DFT results

formula & theory & remark & result \\
\hline
Ni(111) on YAlO3(100) (orthorhombic perovskite structure) & r2SCAN+rVV10 & this method failed a lab check: a work of adhesion's change between two substrates & work of separation 1.50 J/m2; work of adhesion (capped at twice the metal surface energy) 1.50 J/m2; equilibrium contact angle 113 ° \\
Im-3m W(110) on Pnma Ni2Si(001), fit 3 & r2SCAN+rVV10 & - & work of separation 4.79 J/m2; shortest interatomic distance across the interface 2.43 Å; contact potential Vc 0.456 eV \\
P63/mmc BN(0001) on C2/m In2Ge2O7(110), fit 2 & r2SCAN+rVV10 & - & work of separation 0.322 J/m2; shortest interatomic distance across the interface 2.74 Å; interface dipole potential -0.194 eV \\
P4/mbm V3B2(201) on Fm-3m Pt(100) & r2SCAN+rVV10 & - & work of separation 5.54 J/m2; shortest interatomic distance across the interface 2.16 Å; contact potential Vc -1.22 eV \\
P42/mnm NiF2(100) on Pmn21 Te2SO7(010) & r2SCAN+rVV10 & - & work of separation 0.345 J/m2; shortest interatomic distance across the interface 2.04 Å; interface dipole potential 1.09 eV \\
cubic CuCl(110)/cubic Y2O3(110) interface & r2SCAN+rVV10 & - & work of separation 1.14 J/m2; shortest interatomic distance across the interface 1.86 Å; interface dipole potential 2.39 eV \\
Pm-3m BaNbO3(100) on Pm-3n Mo3Ge(110), fit 2 & r2SCAN+rVV10 & - & work of separation 3.22 J/m2; shortest interatomic distance across the interface 2.05 Å; contact potential Vc -1.44 eV \\
cubic Si(110)/cubic InSb(110) interface & r2SCAN+rVV10 & - & work of separation 1.67 J/m2; shortest interatomic distance across the interface 2.53 Å; interface dipole potential 0.836 eV \\
P2/c InNbO4(110) on I-42d CuBS2(101), fit 2 & r2SCAN+rVV10 & - & work of separation 0.903 J/m2; shortest interatomic distance across the interface 1.38 Å; interface dipole potential -1.21 eV \\
cubic NaCl(100)/orthorhombic InPO4(010) interface, fit 2 & r2SCAN+rVV10 & - & work of separation 0.660 J/m2; shortest interatomic distance across the interface 2.17 Å; interface dipole potential -1.57 eV \\
rock-salt LiF(100)/hexagonal K3P(10-11) interface & r2SCAN+rVV10 & - & work of separation 0.232 J/m2; shortest interatomic distance across the interface 2.63 Å; interface dipole potential 0.195 eV \\
hexagonal perovskite Ba5Nb4O15(0001)/trigonal SnS2(0001) interface & r2SCAN+rVV10 & - & work of separation 0.296 J/m2; shortest interatomic distance across the interface 3.26 Å; interface dipole potential -0.727 eV \\
Fd-3m LuRh2(100) on Fm-3m CaO(100) & r2SCAN+rVV10 & this method failed a lab check: work of separation & work of separation 1.30 J/m2 \\
P-3m1 MgBr2(0001) on P41212 TeO2(110) & r2SCAN+rVV10 & - & work of separation 0.159 J/m2; shortest interatomic distance across the interface 3.43 Å; interface dipole potential 0.00453 eV \\
tetragonal Bi2OS2(001)/cubic MgSe(100) interface & r2SCAN+rVV10 & - & work of separation 0.833 J/m2; shortest interatomic distance across the interface 2.70 Å; interface dipole potential -0.0683 eV \\
cubic SiC2N4(110)/cubic AlAs(110) interface & r2SCAN+rVV10 & - & work of separation 0.772 J/m2; shortest interatomic distance across the interface 1.86 Å; interface dipole potential 0.886 eV \\
cubic NaBr(100)/SiC(110) (F-43m) interface & r2SCAN+rVV10 & - & work of separation 0.335 J/m2; shortest interatomic distance across the interface 2.54 Å; interface dipole potential -1.25 eV \\
cubic CuCl(110)/tetragonal CuGaS2(110) interface & r2SCAN+rVV10 & - & work of separation 0.802 J/m2; shortest interatomic distance across the interface 2.17 Å; interface dipole potential -0.143 eV \\
fcc Cu(100)/tetragonal SrWO4(001) interface & r2SCAN+rVV10 & this method failed a lab check: work of separation & work of separation 0.637 J/m2 \\
cubic Xe(111)/trigonal BaMg2Bi2(0001) interface & r2SCAN+rVV10 & - & work of separation 0.151 J/m2; shortest interatomic distance across the interface 3.62 Å; interface dipole potential -0.309 eV \\
orthorhombic Mg2SiO4(101)/rhombohedral B6As(01-12) interface & r2SCAN+rVV10 & - & work of separation 1.83 J/m2; shortest interatomic distance across the interface 1.42 Å; interface dipole potential -3.19 eV \\
Cr(110) on Al-ended Nb2AlC(0001) (211 MAX structure) & r2SCAN+rVV10 & - & work of separation 3.77 J/m2; work of adhesion (capped at twice the metal surface energy) 3.77 J/m2; equilibrium contact angle 78.2 °; interface distance d_int 2.15 Å \\
P4mm BaTiO3(100) on Pm-3m SrTiO3(100) & r2SCAN+rVV10 & - & work of separation 2.75 J/m2; shortest interatomic distance across the interface 2.02 Å \\
hexagonal HfB2(10-11)/hexagonal ZrB2(10-11) interface & r2SCAN+rVV10 & - & work of separation 6.57 J/m2; shortest interatomic distance across the interface 1.83 Å; contact potential Vc 0.214 eV \\
TiSi2(001) (Fddd)/cubic LaMg2(111) interface & r2SCAN+rVV10 & - & work of separation 2.49 J/m2; shortest interatomic distance across the interface 2.74 Å; contact potential Vc 0.699 eV \\
hexagonal Co(0001)/tetragonal TaO2(100) interface & r2SCAN+rVV10 & - & work of separation 1.95 J/m2; shortest interatomic distance across the interface 1.98 Å; contact potential Vc 0.493 eV \\
TiO2(100) (P42/mnm)/trigonal BaSb2O6(11-20) interface & r2SCAN+rVV10 & - & work of separation 0.970 J/m2; shortest interatomic distance across the interface 1.95 Å; interface dipole potential 1.49 eV \\
bcc Na(110)/rhombohedral PdCoO2(01-12) interface & r2SCAN+rVV10 & - & work of separation 1.45 J/m2; shortest interatomic distance across the interface 2.22 Å; contact potential Vc -2.20 eV \\
cubic AgBr(100)/hexagonal CuAlO2(10-10) interface & r2SCAN+rVV10 & - & work of separation 0.539 J/m2; shortest interatomic distance across the interface 2.70 Å; interface dipole potential -0.0602 eV \\
hexagonal Ru(10-10)/β′-TaRu(111) interface & r2SCAN+rVV10 & - & work of separation 5.22 J/m2; shortest interatomic distance across the interface 2.45 Å; contact potential Vc 0.314 eV \\
rhombohedral Sb(0001)/tetragonal SnO2(101) interface & r2SCAN+rVV10 & this method failed a lab check: work of separation & work of separation 0.644 J/m2 \\
cubic NaBr(100)/rhombohedral NaInSe2(10-14) interface & r2SCAN+rVV10 & - & work of separation 0.511 J/m2; shortest interatomic distance across the interface 2.92 Å; interface dipole potential -0.188 eV \\